First-principles data

* Si(111), each top Si atom capped by one Cl, after adsorption of 1.7 Cl nm⁻², lateral cell area of 1.15 nm²: r²SCAN+rVV10 (remark: a rebuilt layer, which a real surface needn't reach; from a provisional projection) mean ICOHP per Cl–Si bond, added Cl with 1 Si neighbours -6.78 eV, mean ICOBI per Cl–Si bond, added Cl with 1 Si neighbours 0.81